DFT-PBEsol run on intermetallic U2Fe2Sn [P4/mbm, No. 127] finished: formation enthalpy = -0.15 eV/atom